First-principles data

At the r2SCAN+rVV10 with HSE06 band edges level, antimony selenide (101)/gallium(III) selenide (010) shows a valence band lineup (Sb₂Se₃ measured from Ga₂Se₃) of -0.57 eV and a conduction band lineup (Sb₂Se₃ measured from Ga₂Se₃) of -1.29 eV. According to r2SCAN+rVV10 with HSE06 band edges, NaTmS₂(10-14)/rubidium trisulfide (010) (remark: 4f levels left out) has a valence band lineup (NaTmS₂ measured from Rb₂S₃) of -0.32 eV and a conduction band lineup (NaTmS₂ measured from Rb₂S₃) of 0.45 eV. According to hybrid DFT (HSE06), P-4m2 InGaP2(112) [zincblende (110)] on P-4m2 AlInP2(100) [zincblende (110)], fit 3 (remark: not checked against measurements) has a valence band lineup (InGaP₂ measured from AlInP₂) of 0.24 eV and a conduction band lineup (InGaP₂ measured from AlInP₂) of -0.15 eV. According to r2SCAN+rVV10 with HSE06 band edges, I-42d CuAlTe2(110) on C2/c SrSiO3(100) has a valence band lineup (CuAlTe₂ measured from SrSiO₃) of 3.35 eV and a conduction band lineup (CuAlTe₂ measured from SrSiO₃) of -1.00 eV. At the r2SCAN+rVV10 with HSE06 band edges level, cadmium telluride (110)/gadolinium vanadate (100) (remark: 4f levels left out) shows a valence band lineup (CdTe measured from GdVO₄) of 3.31 eV and a conduction band lineup (CdTe measured from GdVO₄) of 0.14 eV. According to r2SCAN+rVV10 with HSE06 band edges, AgCd₂GaS₄(010)/SrMg₂As₂(10-11) has a valence band lineup (AgCd₂GaS₄ measured from SrMg₂As₂) of -0.89 eV and a conduction band lineup (AgCd₂GaS₄ measured from SrMg₂As₂) of -0.53 eV. At the r2SCAN+rVV10 with HSE06 band edges level, RbYS₂(10-14)/cuprous oxide (110) shows a valence band lineup (RbYS₂ measured from Cu₂O) of -1.10 eV and a conduction band lineup (RbYS₂ measured from Cu₂O) of 0.16 eV. According to r2SCAN+rVV10 with HSE06 band edges, aluminum phosphide (110)/strontium metatantalate (001) has a valence band lineup (AlP measured from SrTa₂O₆) of 2.82 eV and a conduction band lineup (AlP measured from SrTa₂O₆) of 0.29 eV. At the r2SCAN+rVV10 with HSE06 band edges level, ceria(111)/chromium germanium telluride (0001) shows a valence band lineup (CeO₂ measured from CrGeTe₃) of -1.63 eV. At the r2SCAN+rVV10 with HSE06 band edges level, hexagonal cadmium sulfide (11-20)/terbium nitride (100) (remark: 4f levels left out) shows a valence band lineup (CdS measured from TbN) of -1.00 eV and a conduction band lineup (CdS measured from TbN) of 0.46 eV. At the r2SCAN+rVV10 with HSE06 band edges level, neodymium oxychloride (001)/tetracalcium trialuminate (100) (remark: 4f levels left out) shows a valence band lineup (NdOCl measured from Ca₄Al₆O₁₃) of -0.82 eV and a conduction band lineup (NdOCl measured from Ca₄Al₆O₁₃) of -0.48 eV. According to r2SCAN+rVV10 with HSE06 band edges, rhombohedral alumina(01-12)/ZnO₂H₂(001) has a valence band lineup (Al₂O₃ measured from ZnO₂H₂) of 0.75 eV and a conduction band lineup (Al₂O₃ measured from ZnO₂H₂) of 4.02 eV. At the hybrid DFT (HSE06) level, copper indium sulfide (101)/zinc tin phosphide (101), coincidence cell 2 (remark: this method missed its lab check) shows a valence band lineup (CuInS₂ measured from ZnSnP₂) of -0.25 eV and a conduction band lineup (CuInS₂ measured from ZnSnP₂) of -0.78 eV. At the r2SCAN+rVV10 with HSE06 band edges level, InGaO₃(0001)/scandium chloride (0001) shows a valence band lineup (InGaO₃ measured from ScCl₃) of -1.21 eV and a conduction band lineup (InGaO₃ measured from ScCl₃) of -3.06 eV. At the r2SCAN+rVV10 with HSE06 band edges level, P63/mmc BaNiO3(11-20) on Pmc21 ScAlN2(010) [wurtzite (10-10)] shows a valence band lineup (BaNiO₃ measured from ScAlN₂) of -1.00 eV and a conduction band lineup (BaNiO₃ measured from ScAlN₂) of -2.02 eV. At the r2SCAN+rVV10 level, zinc tin arsenide (100)/AlGaAs₂(001) [zincblende (100)], coincidence cell 4 (remark: not checked against measurements) shows a valence band lineup (ZnSnAs₂ measured from AlGaAs₂) of 0.37 eV and a conduction band lineup (ZnSnAs₂ measured from AlGaAs₂) of -0.73 eV.